{"formula": "HfIrSn", "case": "(110) surface slab, roughly 9 Å in thickness, outermost Ir sites occupied by Ru", "xc": "HISS+SOC", "calculated E_gap [eV]": 0.00}
{"formula": "GaAlNAs(100) surface", "sg": "Pmn21", "case": "film thickness 3.5 Å", "xc": "HISS", "calculated E_gap [eV]": 3.08}
{"formula": "CaYAgAl", "sg": "F-43m", "xc": "LDA", "DOS near EF (about ±0.2 eV) [states/eV per atom]": 0.609, "average vF [10⁵ m/s]": 4.838}
{"formula": "HfZr5TiN7", "sg": "Cm", "case": "nitrogen-site boron (BN) (site 6 of 7), 1 of 21 replaced", "xc": "r²SCAN", "ΔE_sub [eV]": 2.23}
{"formula": "Sr2BiI", "case": "(11-20) surface slab, about 10 Å thick, orientation given in the ordered crystal's axes, with phosphorus in place of the outermost bismuth", "xc": "r²SCAN", "ionization potential (IP) [eV]": 3.38}
{"formula": "lithium niobate-type zinc metagermanate", "case": "zinc-site nickel (NiZn), 1 of 8 replaced", "xc": "HISS", "calculated largest energy gap near the Fermi level [eV]": 4.509, "calculated E_gap (HOMO-LUMO) [eV]": 4.509, "net spin magnetic moment per cell [μ_B]": 2, "largest local spin magnetic moment μ_spin [μ_B]": 1.758}
{"formula": "Cd2HgS2Te(100) surface", "sg": "Imm2", "case": "film thickness 12.9 Å", "xc": "MGGAC", "conduction band minimum below the vacuum level [eV]": 4.11}
{"formula": "CsLiTeCl6", "sg": "P312", "xc": "AM05", "V/N [Å³/atom]": 34.2}
{"formula": "Pb2HgS3(100) surface", "sg": "C2/m", "case": "film thickness 12.0 Å", "xc": "r²SCAN", "ionization potential (IP) [eV]": 4.74}
{"formula": "SrCuGe", "sg": "P4/nmm", "xc": "PBEsol", "DOS near EF (about ±0.4 eV) [states/eV per atom]": 0.507}
{"formula": "MgZn2S3", "sg": "Cmc21", "xc": "PBEsol", "incompressibility [GPa]": 71}
{"formula": "Fe3Co4(001) surface", "sg": "I4/mmm", "case": "film thickness 9.8 Å", "xc": "PBEsol", "electron work function [eV]": 4.17}
{"formula": "Ta3Mn(110) surface", "sg": "P4/mmm", "case": "film thickness 8.8 Å", "xc": "BEEF-vdW", "electron work function [eV]": 4.74}
{"formula": "Ir3Ni(100) surface", "sg": "I4/mmm", "case": "film thickness 9.4 Å", "xc": "PBEsol", "surface energy [J/m²]": 3.17}
{"formula": "Pd2NiAu(110) surface", "sg": "P4/mmm", "case": "film thickness 3.9 Å", "xc": "PBEsol+SOC", "DOS near EF (about ±0.2 eV) [states/eV per atom]": 1.456, "largest local spin magnetic moment μ_spin [μ_B]": 0.954, "magnitude of the largest atomic orbital magnetic moment [μ_B]": 0.130}
{"formula": "BaMgAuZn", "sg": "R3m", "case": "neutral Mg-on-Au antisite, 32-atom cell", "xc": "HSE06", "DOS near EF (about ±0.4 eV) [states/eV per atom]": 0.505}